crystal & symmetry & theory & volume [Å3/atom] \\
\hline
tetragonal Mg8Sr3Er & P-4m2, no. 115 & PET-OMat-S (machine-learned potential) & 29.6 \\
orthorhombic In3AlP3Sb & Pmm2, no. 25 & optB88-vdW & 27.6 \\
hexagonal Sc3PdGa5 & P-62m, no. 189 & HSE06 & 17.5 \\
tetragonal Ta4Nb3 & I4/mmm, no. 139 & mBEEF & 17.4 \\
tetragonal Li2BaTiO4 & I-42m, no. 121 & MACE-MPA-0 (machine-learned potential) & 13.8 \\
orthorhombic TaTiCo & Ima2, no. 46 & r2SCAN+SOC & 14.8 \\
rhombohedral NaAg2InCl6 & R3, no. 146 & LDA & 22.3 \\
trigonal Ta4CSb2P & P-3m1, no. 164 & PBEsol & 16.9 \\
tetragonal TiAlC2 & P4/mmm, no. 123 & PET-OMat-S (machine-learned potential) & 10.0 \\
MgLa3O & Pm-3m & HSE06 & 27.0 \\
tetragonal BaCa3Pd & I4mm, no. 107 & PBEsol & 37.8 \\
rhombohedral Pb2Sn2SeTe3 & R-3m, no. 166 & PBEsol & 30.9 \\